compound & space group & case & functional & remark & result \\
\hline
LaZn$_{2}$InAl & I-4m2, no. 119 & (001) surface, outermost layer half a plane of Zn, subsurface La & r2SCAN & - & work function Φ 3.70 eV \\
Sr$_{2}$TiO(PO$_{4}$)$_{2}$ & Cc, no. 9 & Cl$_{\mathrm{O}}$ defect, site 4a at 0.0 0.21 0.0 & r2SCAN with HSE06 band edges & further charges may be stable & full width at half maximum of the emission band at 300 K for hole capture at charge 0 0.70 eV \\
Co$_{3}$(BO$_{3}$)$_{2}$ kotoite & - & (001) surface, outermost layer Co, subsurface 2 O, from the bulk band edges & HSE06 & - & EA 1.91 eV \\
LuBiO$_{4}$ & C2/c, no. 15 & (110) surface, outermost layer O, subsurface Bi, from the bulk band edges & HSE06 & - & EA 5.29 eV \\
weberite-type Y$_{3}$TaO$_{7}$ & C222$_{1}$, no. 20 & Gd$_{\mathrm{Y}}$ defect, site 4a at -0.03 0 0 & r2SCAN with HSE06 band edges & Its formation energy is below zero at every Fermi level, so either the crystal takes up this defect in bulk, or a competing phase that would limit it isn't listed, or that is only the error of Gd's chemical potential & zero-phonon transition energy for hole capture by the q = -2 defect 4.05 eV; E$_{rel}$ (h⁺ capture at q = -2) 1.02 eV; mean energy of the phonons coupled to hole capture by a centre of charge -2 53 meV; Huang–Rhys factor (lower bound) for hole capture in the -2 charge state 19.1; classical barrier height E$_{b}$ for nonradiative h⁺ capture at q = -2 2.25 eV; peak emission energy E$_{em}$ for hole capture at charge -2 (if radiative) 3.03 eV \\
Cr(BF$_{4}$)$_{2}$ & C2/c, no. 15 & (110) surface, outermost layer F, subsurface 3 F & r2SCAN+U & - & magnetization integrated within the sphere around each topmost Cr atom 3.16 μB \\
DyAsTe & Pnma, no. 62 & (101) surface, outermost layer DyTe, subsurface Te, from the bulk band edges & HSE06 & 4f levels left out & ionization potential (IP) 4.31 eV \\
ordered AgAlTe$_{1.5}$Se$_{0.5}$ & C2, no. 5 & H$_{\mathrm{i}}$ defect & HSE06 & - & transition level (+/-) above E$_{v}$ 0.86 eV; transition level (+/-) below E$_{c}$ 1.21 eV \\
Ca$_{2}$PdO$_{4}$ & Pbam, no. 55 & V$_{\mathrm{Ca}}$ defect & HSE06 & - & acceptor level (0/-) above E$_{v}$ 0.42 eV; acceptor level (0/-) below E$_{c}$ 2.02 eV; double acceptor level (-/2-) above E$_{v}$ 0.97 eV; double acceptor level (-/2-) below E$_{c}$ 1.47 eV \\
ordered CdSe$_{0.75}$S$_{0.25}$ & Pmn2$_{1}$, no. 31 & Eu$_{\mathrm{Cd}}$ defect, site 4b at 0.24 0.67 0.0 & r2SCAN+rVV10 with HSE06 band edges & - & donor level (+/0) above E$_{v}$ 0.66 eV; donor level (+/0) below E$_{c}$ 1.06 eV \\
Zr$_{2}$Pt$_{2}$GaBi & I-42d, no. 122 & N$_{\mathrm{Bi}}$ defect, in the growth that favours it most & r2SCAN with HSE06 band edges & - & formation energy ΔE$_{f}$ with the Fermi level at the center of the bandgap 5.58 eV \\
Al2Ti5N3 & R-3m & (0001) surface, ending in Ti over N and Ti & r2SCAN & - & work function Φ 4.77 eV \\